CaAg3Ga2 (041) (Cmmm, no. 65); r²SCAN; surface energy 0.96 J/m2
LuMoO4 (P-1, no. 2); r2SCAN+rVV10; magnetic moment 0.00 μB/atom
TaRhSn (F-43m); r²SCAN; lattice thermal conductivity in its best direction at 300 K by the Boltzmann equation in r2SCAN 19.16 W/(m K)
Zn2Ge3O8 (P6_3mc, no. 186); r2SCAN+U; magnetic moment 0.00 μB/atom